Computed values

Sr9Ir5O24 in R-3c was studied in r²SCAN, where its formation energy equals -1.98 eV per atom.
Within DD-r2SCANH with spin-orbit coupling, Mg2TaN3 in C2/m is found to have an excess of the least direct gap over the band gap by DD-r2SCANH of 0.43 eV.
Within r²SCAN, the (01-12) surface of Ge3SiO in P3 (remark: may be polar) is found to have a surface energy of 1.25 J/m².
ZnAl2As2Te in Cc was studied in r²SCAN, where its volume equals 24.6 Å³ per atom.
Within r²SCAN, KC2As in Cmcm is found to have a shear modulus of 33 GPa and a Young's modulus of 82 GPa.
The (1 1 0) face of La2Po2O7 in Fd-3m was studied in r²SCAN (remark: perhaps lowered by a distortion), where its surface energy equals 0.72 J/m².
Within an independent-particle absorption spectrum (r2SCAN, shifted to HSE06's gap), Ba7Sr6Hg(O2)14 in P-1 (gap: HSE06, wavelength: 589, thickness: 500) is found to have a theoretical height of the onset of absorption above the band gap of 0.05 eV, a refractive index at 589 nm of 1.86 and a birefringence at 589 nm of 0.165.
NaDySe2 in R-3m was studied in r2SCAN+rVV10, where its density equals 5.70 g/cm³ and its energy above competing phases equals -150 meV/atom.
KYZrO4 in Pmmn was studied in HSE06, where its theoretical least direct gap equals 5.91 eV.
Within r2SCAN+rVV10, Sc3CSb in Pm-3m is found to have a density of 4.89 g/cm³, an energy above competing phases of -17 meV/atom, a cohesive energy of 5.55 eV/atom and a states at Fermi level of 0.58 per eV per atom.
Within r²SCAN, Bi8Ga14TiRuO36 in P2 is found to have an electronic permittivity by r2SCAN of 4.53.
Within HSE06, PbS in P63/mmc is found to have a theoretical least direct gap of 0.58 eV. When PbS (rocksalt, Fm-3m) is measured, the smallest direct gap is 0.41 eV (300 K, direct).